Simulation summary

- wolframite-type manganese(II) molybdate: derived from displacements and Berry phases for the dielectric response (r²SCAN+U) mean infrared-active phonon frequency 236 cm-1
- rhombohedral Bi2FeGaO6 (R3): derived from displacements and Berry phases for the dielectric response (r²SCAN+U) mean infrared-active phonon frequency 137 cm-1
- triclinic LaBi4Fe5O15 (P1): derived from displacements and Berry phases for the dielectric response (r²SCAN+U) mean infrared-active phonon frequency 107 cm-1
- orthorhombic Gd2TiO5: derived from displacements and Berry phases for the dielectric response (r²SCAN) mean infrared-active phonon frequency 245 cm-1
- Y2MnFeO6 (P21/c): derived from displacements and Berry phases for the dielectric response (r²SCAN+U) mean infrared-active phonon frequency 243 cm-1
- orthorhombic ZnFeRhO4 (Imma): derived from displacements and Berry phases for the dielectric response (r²SCAN+U) mean infrared-active phonon frequency 223 cm-1
- X1-gadolinium orthosilicate: derived from displacements and Berry phases for the dielectric response (r²SCAN) mean infrared-active phonon frequency 176 cm-1
- BaNi2(AsO4)2 (R-3): derived from displacements and Berry phases for the dielectric response (r²SCAN+U) mean infrared-active phonon frequency 107 cm-1
- tetragonal Ca4MnTe5 (I-4): derived from displacements and Berry phases for the dielectric response (r²SCAN+rVV10) mean infrared-active phonon frequency 182 cm-1
- monoclinic Mg5NiO6 (C2/m): derived from displacements and Berry phases for the dielectric response (r²SCAN) mean infrared-active phonon frequency 404 cm-1
- tetragonal Sr2CoGe2O7 (P-421m): derived from displacements and Berry phases for the dielectric response (r²SCAN+U) mean infrared-active phonon frequency 152 cm-1
- cubic ZnMnFe4O8 (F-43m): derived from displacements and Berry phases for the dielectric response (r²SCAN+U) mean infrared-active phonon frequency 325 cm-1
- Fe-langasite Ba3Fe3SbSi2O14: derived from displacements and Berry phases for the dielectric response (r²SCAN+U) mean infrared-active phonon frequency 108 cm-1
- tetragonal Mg4MnS5 (I-4): derived from displacements and Berry phases for the dielectric response (r²SCAN+rVV10) mean infrared-active phonon frequency 330 cm-1
- tetragonal RbNa2CrO4 (I-42m): derived from displacements and Berry phases for the dielectric response (r²SCAN+U) mean infrared-active phonon frequency 163 cm-1
- monoclinic SrLaFeSnO6 (P21): derived from displacements and Berry phases for the dielectric response (r²SCAN+U) mean infrared-active phonon frequency 182 cm-1
- trigonal LiMnVF6 (P321): derived from displacements and Berry phases for the dielectric response (r²SCAN+U) mean infrared-active phonon frequency 214 cm-1
- orthorhombic La2NiO4 (Cmce): derived from displacements and Berry phases for the dielectric response (r²SCAN+U) mean infrared-active phonon frequency 136 cm-1